crystal, space group, system, theory, remark, substitution energy E_sub [eV]
K2LiBO3, P1, "N substituting for O (site 3 of 3), 1 in 18", DFT-PBEsol, -, 5.08
Cr3Si-type Ti₃Pt, -, "iridium atom occupying a platinum lattice site, sublattice concentration 1/8", DFT (LDA), doubtful: it includes the strain energy of another functional's geometry, 0.37
ZrSnS₃Se, P1, "indium atom occupying a tin lattice site (5-fold site), sublattice concentration 1/4", DFT-HSE06, doubtful: it includes the strain energy of another functional's geometry, 0.64
CaLaPd₄Ge₂, P6̄m2, "aluminum atom occupying a germanium lattice site, sublattice concentration 1/8", DFT-PBEsol, -, -0.26
Sr₂CuO₃, Immm, "bromine atom occupying an oxygen lattice site (next to 1 Cu), sublattice concentration 1/15", N12, -, 2.64
Pt2Ni2Cu5Al, C2, "Mn substituting for Cu (next to 2 Al, 6 Cu, 2 Ni and 2 Pt), 1 in 15", DFT-r2SCAN, -, -0.38
anti-Th3P4-type Y₄Sb₃, -, "indium atom occupying an antimony lattice site, sublattice concentration 1/12", OFR2, doubtful: it includes the strain energy of another functional's geometry, 1.43
Cu₂ZnSnSe₄, I4̄2m, "calcium atom occupying a tin lattice site, sublattice concentration 1/4", DFT-r2SCAN, -, -1.80
LaAu₅Ga₂Sn, P4/mmm, "zinc atom occupying a gallium lattice site, sublattice concentration 1/8", DFT-HSE06, -, 0.34
In₄NPAs₂, P4̄2m, "sulfur atom occupying an arsenic lattice site, sublattice concentration 1/8", DFT (LDA), -, -1.18
pyrite-type GeN₂, -, "bismuth atom occupying a germanium lattice site, sublattice concentration 1/8", PET-MAD-S 1.6 (machine-learned potential), -, 3.78
2H-MoS₂, -, "palladium atom occupying a molybdenum lattice site, sublattice concentration 1/18", rVV10, -, 4.61
LaZnGa₃, I4mm, "lithium atom occupying a gallium lattice site (5-fold site), sublattice concentration 1/15", r2SCAN+SOC, -, 0.54
Ba₅Au₂Ga, Fmmm, "silver atom occupying a gold lattice site, sublattice concentration 1/8", DFT-PBEsol, -, 0.97
YAgSSe, P2₁, "phosphorus atom occupying a selenium lattice site, sublattice concentration 1/8", DFT-PBEsol, -, 2.03
CaMgCu, P2₁/c, "lithium atom occupying a magnesium lattice site, sublattice concentration 1/8", DFT-HSE06, -, 0.18
Zn2PN3, Cmc21, "As substituting for P, 1 in 6", r2SCAN+D3(BJ)-ATM, -, 2.84
hexagonal Ti₅Si₃, -, "tin atom occupying a silicon lattice site, sublattice concentration 1/12", DFT-r2SCAN, -, 1.49
Mg5Pd4Ni, P4/mmm, "Pt substituting for Pd (next to 8 Mg, 1 Ni and 5 Pd), 1 in 16", DFT-PBEsol, -, -0.28
Sc₃Zn₂Ga, P3̄m1, "titanium atom occupying a scandium lattice site (8-fold site), sublattice concentration 1/18", PET-MAD-S 1.6 (machine-learned potential), -, 0.74
Sc₄RhPdGa₂, R3̄m, "tungsten atom occupying a scandium lattice site (next to 4 Ga, 3 Pd and 1 Rh), sublattice concentration 1/16", PET-OMAD-S (machine-learned potential), -, 2.68
Rb2Sb2SSe3, P1, "Br substituting for Se (site 2 of 3), 1 in 12", DFT (LDA), doubtful: it includes the strain energy of another functional's geometry, -0.71
RuSn2, I4/mcm, "Mg substituting for Sn, 1 in 16", r2SCAN+SOC, doubtful: it includes the strain energy of another functional's geometry, -0.06
rocksalt InAs, Fm3̄m, "nickel atom occupying an indium lattice site, sublattice concentration 1/16", TM, doubtful: it includes the strain energy of another functional's geometry, 0.20
CaMgPd₂Si₂, P3̄m1, "gold atom occupying a palladium lattice site, sublattice concentration 1/18", optB86b-vdW, doubtful: it includes the strain energy of another functional's geometry, 0.47
RhCo₃PtAg, Cm, "indium atom occupying a silver lattice site, sublattice concentration 1/6", DFT-r2SCAN, -, -0.79
stannite CuZn₂InS₄, -, "mercury atom occupying a zinc lattice site, sublattice concentration 1/8", r2SCAN+D3(BJ)-ATM+SOC, -, 1.54
Ta5VSn2, P-4m2, "Hf substituting for V, 1 in 4", DFT-HSE06, -, -0.05
Fe2Zr3Si4, C2/m, "Hf substituting for Zr (13-fold site), 1 in 9", DFT-HSE06, doubtful: it includes the strain energy of another functional's geometry, 0.12
CdGeP₂ chalcopyrite, -, "arsenic atom occupying a germanium lattice site, sublattice concentration 1/8", r2SCAN+rVV10, -, 1.54
TaW₄Mo₃, Pmmm, "rhenium atom occupying a molybdenum lattice site (site 1 of 2), sublattice concentration 1/12", BEEF-vdW, doubtful: it includes the strain energy of another functional's geometry, -0.02
Cd₂Zn₃Te₅, R3m, "selenium atom occupying a tellurium lattice site (site 4 of 5), sublattice concentration 1/20", DFT (LDA), doubtful: it includes the strain energy of another functional's geometry, -0.24